Computed values

Ni2YB2C (I4/mmm, no. 139), structure optimized with r2SCAN
functional: HSE06 + Boltzmann transport with a constant relaxation time
remark: the same calculation in r2SCAN missed its lab check on Hall coefficients for a constant mean free path
low-field Hall coefficient R0 for H ∥ a at T = 295 K: -1.61 ×10⁻¹⁰ m³/C
295 K low-field ordinary Hall coefficient (B along c, electrons negative, holes positive): -2.03 ×10⁻¹⁰ m³/C
directional mean of the ordinary Hall coefficient for ωcτ ≪ 1 at 295 K (RH < 0 for electrons): -1.75 ×10⁻¹⁰ m³/C

amorphous oxide with a metal composition of In:Ga:Zn = 1:3:6, O atom (bonded to 1 In, 1 Ga and 1 Zn; 3.11 Å from the defect) at an O vacancy holding one H (charge -1; as H on metal; the missing O was bonded to 1 In and 2 Zn; nearest metals Zn at 1.8 Å, In at 2.1 Å, Zn at 2.8 Å, Zn at 2.8 Å and Zn at 3.0 Å)
functional: LAK on r²SCAN geometries
remark: such values missed their lab check; a learned potential made the glass; it may ionize in a larger cell; metals trap two of the electrons, and in HSE06 such forms are almost never as stable as charge +1
¹⁷O quadrupole coupling C_Q (eQV_zz/h): 4.91 MHz

tetragonal ZrO2, P-on-O substitution
functional: HSE
nearest-neighbor P-O distance (charge state +7): 1.66 Å
distance of the P atom from the lattice site, charge +7: 1.66 Å
nearest-neighbor P-O distance (charge state +1): 1.72 Å
distance of the P atom from the lattice site, charge +1: 0.31 Å
nearest-neighbor P-Zr distance (charge state -1): 2.40 Å
distance of the P atom from the lattice site, charge -1: 0.28 Å

alpha-quartz SiO2 (P3221), interstitial O, net spin 0 μB at charge 0 and 1 μB at charge -1
functional: DD-r²SCAN
remark: a lower electronic state was found; one vibration describes it poorly; from an extrapolated curve; such barriers missed their lab check, and real ones can be far lower
Marcus barrier height for electron trapping at the defect with charge 0: 0.01 eV
Marcus barrier for hole capture in charge state -1: 0.02 eV

polar o-HfO2 with 12.5% of the cations replaced by Sn, stress-free cell, one SQS of composition Hf28Sn4O64, uniform +P to -P reversal, polar ↔ spacer layers
functional: r²SCAN+rVV10
remark: this method missed its lab check; real films switch at far lower fields
intrinsic coercive field from the maximum slope of the switching path, forward: 13.2 MV/cm
ideal coercive field from the steepest point of the switching energy profile, backward: 13.5 MV/cm

interstitial H in amorphous InGaZnO4 (cooled at 270 K/ps), 168-atom sample no. 5
functional: HSE06 (relaxed in HSE06) + transition-state theory with r²SCAN prefactors
remark: a learned potential made the glass; the activation energy is too high, to judge by measurements
Ea of defect diffusion in charge state +1, 100–400 °C: 0.98 eV
log D0 (base 10, D0 in cm²/s) from the Arrhenius relation D = D0 exp(-Ea/kT), q = +1, 100 to 400 °C: -1.6

vacancy-compensated Gd-doped Pca2₁ Hf0.5Zr0.5O2, Gd on 6.25% of cation sites and vacancies on 1.56% of O sites, (111) thin film under -1% biaxial strain, one quasirandom Hf15Zr15Gd2O63 supercell
functional: r²SCAN+rVV10
ECN of Gd: 6.4
mean bond length around Gd: 2.286 Å
ECN of Hf: 6.7
mean bond length around Hf: 2.125 Å
ECN of Zr: 6.6
mean bond length around Zr: 2.136 Å

reaction SiCl2SiCl3* → SiCl3* + SiCl2* on Si-terminated tetragonal MoSi2(112) precovered with 3.2 CH per nm², simulation cell of 1.24 nm² in the surface plane
functional: RPBE//rev-vdW-DF2
remark: the barrier may be too high, as the path starts above the reactants' lowest state; the surface itself rearranges
transition-state energy relative to the adsorbed reactant: 1.29 eV